{"formula": "(202̄1)-oriented LiHg₃ surface", "sg": "P6₃/mmc, No. 194", "xc": "r²SCAN", "surface energy [J/m2]": 0.38}
{"formula": "(112̄3)-oriented Ba₂Hf₇O₁₆ surface", "sg": "R3̄, No. 148", "xc": "r²SCAN", "surface energy [J/m2]": 0.89}
{"formula": "Zn₂P₂Se₆", "sg": "C2/m, No. 12", "xc": "r2SCAN+rVV10", "remark": "no self-trapped carrier was found", "hole self-trapping energy [eV]": 0.00}
{"formula": "(1 1 4̄)-oriented CdGa₄Sb₄S surface", "sg": "Cm, No. 8", "xc": "HSE06, as a correction to r2SCAN+rVV10", "ionisation energy by HSE06 [eV]": 4.90, "electron affinity by HSE06 at the most stable face [eV]": 3.80}